DFT results

crystal & symmetry & case & functional & remark & result \\
\hline
Hf$_{0.5}$Zr$_{0.5}$O$_2$, polar orthorhombic phase (Pca21) & - & clamped to the polar phase's (101) plane at +1% biaxial strain, in its own lowest orientation, one quasi-random Hf16Zr16O64 cell & DFT (LDA) & not checked against measurements & energy relative to the polar Pca21 film 0.3 meV per formula unit \\
(2×1)-reconstructed Ge(100) with SH/H-capped dimers (one of each per dimer), every SH on the same side of the row & - & etch step (*Ge)2(*GeH)Ge(SH) + HF(g) + H2O(g) → (*Ge)(*GeH)GeF(SH) + *GeH + H2O(g) (HF breaking the Ge-Ge back bond, with H2O as the proton's relay), at a site where one Ge atom starts bonded to S at 2.26, Ge at 2.45, Ge at 2.46, Ge at 2.50 Å, 1.28 nm² cell & HSE06-D3(BJ)//r2SCAN+rVV10 & r2SCAN+rVV10 missed its lab check on barriers & activation barrier (from the adsorbed state) 2.22 eV; transition-state energy (relative to the separated reactants) 1.20 eV; reverse barrier (from the adsorbed products) 1.05 eV \\
single S atom inserted into amorphous Ti$_{35}$Al$_{15}$N$_{50}$ & - & mean over cells, without zero-point energy & RPBE on rescaled r2SCAN geometries & not checked against measurements; a site's energy may be too low, if the glass itself settled; the glass itself settled at a saddle, which makes this unsure; a most stable site has a host atom moved to another place, and a lower one may have been missed; an unconverged hop may be higher; the glass itself settled at a site, which makes this unsure; one hop may have a higher saddle; for H in metallic glasses such barriers are mostly above the measured ones; a learned potential made the glass & activation energy of diffusion 4.16 eV \\
O vacancy with added S near the interface of nitrided SiO2 on the polar faces of 4H-SiC & - & 0.9 Å into the amorphous SiO2 from interface 1, the Si face, (0001), of 4H-SiC against nitrided SiO2 & DFT-r2SCAN & one site in one model; shallow levels aren't counted & stable charge across the gap of 4H-SiC 0.00 e \\
a-InGaZnO (In:Ga:Zn = 2:1:2) & - & O atom (bonded to 2 In and 2 Zn; 3.82 Å from the defect) at an O vacancy (charge +2; the missing O was bonded to 2 In, 1 Ga and 1 Zn; nearest metals Ga at 1.6 Å, Zn at 1.9 Å, In at 2.5 Å, In at 2.7 Å and In at 3.3 Å) & DFT-r2SCAN & not checked against measurements; a learned potential made the glass; includes a lasting rearrangement of the glass; without the cell's charged background, about 0.2 eV higher per unit of positive charge; with the core hole its sign may differ & initial-state O 1s binding-energy shift (relative to its element's mean in the defect-free film) -0.21 eV; initial-state O 1s binding-energy shift (relative to the same atom without the defect) 0.05 eV \\
TiC & Fm$\bar{3}$m & oxygen trapped by the titanium vacancy & r2SCAN+rVV10 on rescaled r2SCAN geometries & not checked against measurements; the lone vacancy reconstructs, with host C displaced off the lattice sites & log10 of the vacancies per host atom needed to trap half of the O (100 °C) -55.0; log10 of the vacancies per host atom needed to trap half of the O (400 °C) -30.3; log10 of the vacancies per host atom needed to trap half of the O (800 °C) -18.9 \\
clean monoclinic HfO$_2$(001) surface & - & C atom (bonded to H, 2 C and Hf; one of 5 alike) of intact adsorbed HfCp(NMe2)3, coverage 0.95 per nm² & PBEsol ΔSCF on r2SCAN+rVV10 geometries & not checked against measurements; the surface is metastable, as it has a lower form; partly dissociated, with a bond stretched by over 18%; a bond of the surface opens & core-level C 1s binding-energy shift (relative to C bonded to H, 2 C and Hf in gaseous HfCp(NMe2)3) -0.29 eV \\
SiO2 on Si0.75Ge0.25(001) strained to Si & - & Si dangling bond (backed by two Si and one Ge, a centre of the Pb family) near the interface, 0.9 Å into the Si0.75Ge0.25 from interface 1, total charge 0, reaction: Si• + H2S → Si-SH + H & r2SCAN+rVV10 & one path at one site in one model; the released atom ends up bonded, not free; not checked against measurements & energy of the initial state relative to the neutral dangling bond alone and H2S in the gas 0.05 eV; energy of the transition state relative to the neutral dangling bond alone and H2S in the gas 0.48 eV; energy of the final state relative to the neutral dangling bond alone and H2S in the gas -0.44 eV \\
Pb-substituted perovskite CaTiO$_3$ (1 Pb on Ca sites per 8 formula units) & - & stress-free, space group Pm, pseudocubic axes a ≤ b ≤ c & DFT (LDA) & not checked against measurements; the perovskite cell's tilts and polarity may come from its cation order; the cell is polar, so this may be a frozen ferroelectric's response; includes local shifts around the defects & ionic polarization from formal charges 6.4 μC/cm² \\
reaction Pt(CH3)2(CO)2* → Pt(CH3)2(CO)* + CO* on Si-terminated PtSi(011) (axes b < a < c) precovered with 3.8 CH3 per nm² & - & 1.58 nm² cell & optB88-vdW//rev-vdW-DF2 & the same calculation in rev-vdW-DF2 missed its lab check on clean surfaces' barriers & activation barrier from the adsorbed reactant 0.20 eV; energy of the transition state relative to the gas-phase reactant -1.19 eV; energy of the transition state less that on the clean surface, both relative to the gas -0.36 eV \\
NbB$_2$ & P6/mmm & K diffusion by exchange with a vacancy, on Nb's site, paired with a vacancy of Nb & DFT-r2SCAN & - & Bader charge of K (in the lowest state) 0.48 e; magnetic moment of K (in the lowest state) 0 μB; relaxation volume (in the lowest state) 2.2 Å³; shortest K-B distance (in the lowest state) 2.50 Å; shortest K-Nb distance (in the lowest state) 3.12 Å \\
TiN & Fm$\bar{3}$m & close-packed B-type step (triangular microfacet) on the N-terminated (111) surface, unreconstructed, one layer high & RPBE on rescaled PBEsol geometries & not checked against measurements; a single point with large forces left, so relaxing it would change the energy; may include a rearrangement that the flat terrace's cell can't make; the unreconstructed terrace may be unstable against steps; fitted to a few narrow terraces & step-step repulsion coefficient A (in an energy per length of A/w² for terraces of width w) 3573 meV Å \\
B in place of one Ti atom 5.1 Å below the Si/Ti-terminated TiSi(210) surface & - & axes b < c < a, B relaxes off the site & BEEF-vdW on rescaled rev-vdW-DF2 geometries & the same calculation in rev-vdW-DF2 missed its lab check on pure metals & substitution energy (B taken from gaseous BH3 minus 3/2 H2, Ti returned to solid Ti) 2.94 eV \\
Mo & Im$\bar{3}$m & cleavage fracture on a (100) plane decorated with Hf_Mo substitutional defects, 2.52 Hf per nm² or 1 per 4 primitive cells of the plane, neutral cell, cut between atomic planes 1.58 Å apart & DFT-r2SCAN & r2SCAN probably overstates the clean faces' magnetism & rigid separation energy (at a rigid opening of 2.2 Å) 6.073 J/m²; rigid separation energy (rigidly separated, far apart) 7.257 J/m² \\
free-standing HfO$_2$ slab (parent phase: monoclinic P21/c, orientation: (111), cation layers: 6) & - & bare, doped with 2 Gd for Hf and 1 O vacancy per 49 Å² cell, dopants in the middle layers & r2SCAN+rVV10 & not checked against measurements & mean change on doping in the bond vectors of cation layer 1 (counted from the surface, mean of both faces) 0.05 Å; mean change on doping in the bond vectors of cation layer 2 (counted from the surface, mean of both faces) 0.10 Å; mean change on doping in the bond vectors of cation layer 3 (counted from the surface, mean of both faces) 0.30 Å \\
indium gallium oxide (amorphous, 3 In per 1 Ga) & - & In atom (with a share of the trapped electrons; neighbours O at 2.15, 2.17, 2.21 and 2.27 Å; nearest metal In at 3.02 Å; 1.74 Å from the defect) at an O vacancy holding one H (charge -1; as H on metal; the missing O was bonded to 4 In; nearest metals In at 1.7 Å, In at 2.3 Å, In at 2.4 Å, In at 2.7 Å and In at 3.2 Å) & DFT-r2SCAN & such values missed their lab check, which had only other elements; a learned potential made the glass; it may ionize in a larger cell; metals trap two of the electrons, and in HSE06 such forms are almost never as stable as charge +1 & quadrupole coupling C_Q of ¹¹⁵In -223 MHz; field-gradient asymmetry η 0.64 \\
β-Ga2O3 & C2/m & interstitial O, net spin 1 μB at charge +1 and 0 μB at charge 0 & HISS & the host also self-traps holes; such barriers missed their lab check, and real ones can be far lower & Marcus capture barrier (hole capture at charge 0) 0.01 eV \\
t-ZrO$_2$ (101) slab in vacuum (P42/nmc, 6 cation layers) & - & indexed on a 3.6 × 3.6 × 5.2 Å cell, bare, doped with 2 Dy for Zr and 1 O vacancy per 45 Å² cell, dopants in the second cation layer & one-shot HSE06 on r2SCAN+rVV10 orbitals and geometries & not checked against measurements & solution energy (taking up bixbyite Dy2O3 and giving off monoclinic ZrO2) -0.637 eV per Dy \\
single Mn adatom on 3% biaxially tensile-strained Rh(111) & - & - & RPBE & not checked against measurements & hopping diffusion barrier in the easiest direction 0.132 eV \\
the gas-phase protolysis SiH(CH3)3 + CH3CH2OH → Si(CH3)3(OCH2CH3) + H2 & - & - & r2SCAN-D4//ωB97X-D3(BJ) & - & reaction enthalpy at 298 K -102.5 kJ/mol \\
supported Mn_4 cluster on Ru(0001) with a quarter-monolayer (2×2) adlayer of hcp-site O & - & unreacted with the surface & r2SCAN+rVV10 & this method missed its lab check; a larger cell may hold a lower, longer shape; rests on an intact structure that is metastable against reacting with the surface; the slab's magnetism may be an artefact & energy of the heaped or upright form less the flat-lying form 1.42 eV \\
bare (10$\bar{1}$0) face of GaN & - & N atom (in H3N2; bonded to H and N, and to Ga of the surface) of the adsorbed product of the step N2H4 → NHNH2* + H* (N2H4 dissociates at a bond to H), coverage 1.01 per nm² & r2SCAN+rVV10 & the product may have lower forms & bond length N-H 1.02 Å; bond length N-N 1.47 Å; bond length N-Ga (to the surface) 1.94 Å; height above the adsorbate-free surface's top heavy atom 1.8 Å \\
a-SiO$_2$ with 4.1 surface OH sites per nm² & - & band of the Si-O stretch of OH bonded to Si (mixed with the motion of the slab's own bonds; one mode per cell) at the reacting site after the step O-H* + O-SiCl3* → (O)2SiCl2* + HCl (earlier: SiCl4 binds at O-H and loses Cl as HCl), 1.5 nm² cell & rev-vdW-DF2 & one small patch, and a learned potential made the glass; the product may have lower forms & mean length of the stretching bonds 1.613 Å \\
Nd-doped polar orthorhombic ZrO$_2$ (Pca2₁) with Nd on 6.25% of cation sites and charge-compensating vacancies on 1.56% of O sites & - & (111) film at +2% biaxial strain, one quasi-random Zr30Nd2O63 cell, single domain, axis 1 the long one and 3 along the polarization as counted from fluorite & r2SCAN+rVV10 & not checked against measurements & piezoelectric constant d33,f of a clamped film (along its normal) -0.91 pm/V \\
initially clean cubic TaN(100) after adsorption of 10.4 F atoms per nm² & - & removal of one surface atom as NF3(g), 0.77 nm² cell & r2SCAN+rVV10 & not checked against measurements; an upper bound; r2SCAN+rVV10's magnetism here may be an artefact; the starting surface has a lower form & removal energy (at the easiest site found, with any ligands taken from the surface) 14.26 eV \\
SiH3SiHSiH3 adsorbed on Si-terminated CoSi2(111) precovered with 3.6 CO per nm² & - & 1.12 nm² cell & r2SCAN+rVV10//rev-vdW-DF2 & the same calculation in rev-vdW-DF2 missed its lab check on clean surfaces; an adsorbed state may be short-lived & formation energy (against SiH4(g) and H2(g)) -0.92 eV \\
gallium zinc oxide (amorphous, 1 Ga per 2 Zn) & - & Ga atom (with a share of the trapped electrons; neighbours O at 1.87, 1.89 and 1.99 Å; nearest metal Zn at 2.40 Å; 1.77 Å from the defect) at an O vacancy with one H 3.8 Å away (charge -1; as H on metal; the missing O was bonded to 2 Ga and 1 Zn; the metals nearest to the vacant site are Zn at 1.7 Å, Ga at 1.8 Å, Zn at 2.1 Å, Zn at 2.4 Å and Zn at 2.8 Å) & LAK ΔSCF on r2SCAN geometries & not checked against measurements; a learned potential made the glass; metals trap two of the electrons, and in HSE06 such forms are almost never as stable as charge +1; without the cell's charged background, about 0.2 eV higher per unit of positive charge & core-level Ga 2p binding-energy shift (relative to its element's mean in the defect-free film) -0.44 eV \\
bare (100) face of MgO & - & F atom (bonded to Cl, and to Mg of the surface; one of 2 alike) of intact adsorbed ClF3, coverage 0.71 per nm² & r2SCAN ΔSCF on r2SCAN+rVV10 geometries & not checked against measurements; at best metastable, as a reacted form is lower & initial-state part of the F 1s shift (relative to F bonded to Cl in gaseous ClF3, F-Cl 1.71 Å) -1.33 eV \\
interstitial H near the interface of HfSiO4 on Si(001) & - & 7.6 Å into the amorphous HfSiO4 from interface 2, the lower (001) face of Si against HfSiO4, bonded to 1 O at charge +1, bonded to 1 Si at charge -1 & TASK & one site in one model; shallow levels aren't counted & stable charge across the gap of Si -1 e \\
clean Ir(111) & - & band of the bend of CH bonded to two C and Ru (mixed with the C-C stretch of CH bonded to two C and Ru; twist of CH2 bonded to two C; the 2nd highest in wavenumber of 5 such; 4 modes per cell) at the reacting site after the step Ru(EtCp)2 → C14H17Ru* + H* (Ru(EtCp)2 dissociates at a C-H bond of an ethyl's CH3), 1.0 nm² cell & DFT-PBEsol & such values missed their lab check in r2SCAN+rVV10; the product may have lower forms & harmonic wavenumber (intensity-weighted mean) 1213 cm-1 \\
bare (10$\bar{1}$0) face of AlN & - & surface Al atom (bonded to 3 N, and to Cl of the adsorbate; level with the adsorbate-free surface's top heavy atom; one of 2 alike) beside reacted Si2Cl6 (split into Cl4Si2 (on Al and N) and 2 × Cl (on Al)), coverage 1.08 per nm² & PBEsol ΔSCF on r2SCAN+rVV10 geometries & its lab check passed, but had no case like this; its calibration, in a metal, may not carry over; other products may be lower & core-level Al 2p3/2 binding energy (from the vacuum level of the adsorbate-free surface, calibrated to one measured line) 79.09 eV \\
Si$_{0.5}$Ge$_{0.5}$(100)-(2×1):H surface with one H bonded to each dimer atom & - & recoil ejection of SiH from the surface, kick along the outward normal to the group SiH as a whole, which has 2 Si-Si and 1 Si-Ge bonds to the surface and whose Si lies 1.54 Å below the highest atom, 1.22 nm² cell at 0 K & RPBE on r2SCAN geometries & not checked against measurements & frozen-atom removal energy (to take neutral SiH far away with every atom frozen) 6.19 eV \\